reaction Ru(chd)(CO)3* → Ru(chd)(CO)2* + CO* on Ru(0001) precovered with 7.5 CO per nm², 1.59 nm² cell, chd: 1,3-cyclohexadiene by harmonic transition-state theory on rev-vdW-DF2 (remark: this method missed its lab check on clean surfaces' barriers; may be too fast, as any rise to the separated fragments isn't counted) → log₁₀ of the forward rate constant kf (s⁻¹) at 200 °C 11.2, log₁₀ of the forward rate constant kf (s⁻¹) at 300 °C 11.6, log₁₀ of the forward rate constant kf (s⁻¹) at 400 °C 11.9, log10(sr) at 300 °C, with sr the reactive sticking coefficient without blocking by the layer 0.0